Computed values

At the r²SCAN level, C1 Lu4 N16 Si9 Sr2 (Cm, monoclinic) shows a shear modulus of 107 GPa and a Young's modulus of 268 GPa.
According to r²SCAN, Cu1 Sb1 (P2$_1$/m, monoclinic) has a bulk modulus of 29 GPa.